Calculated properties

r2SCAN predicts that fcc Cu symmetric tilt Σ5 (210)/[001] GB with V solute (solute on the most highly compressed Cu site, 0.86 nm² of boundary per solute atom) (remark: this method missed its lab check) has an impurity segregation energy with respect to the substitutional position in bulk Cu (negative = attractive) of 0.03 eV.